First-principles data

Compound & Space group & System & Functional & Remark & Result \\
\hline
TiNbO4 & Cmmm & (010) surface, 13.4 Å film & r2SCAN & - & electronic density of states near the Fermi level (within about 0.2 eV) 0.556 states/eV per atom \\
ilmenite-type MnGeO$_{3}$ & R$\bar{3}$, #148 & Bi on the Ge site (Bi$_\text{Ge}$), 1/8 substitution & SCAN & doubtful: it includes the strain energy of another functional's geometry & substitution energy E$_{sub}$ 3.9 eV \\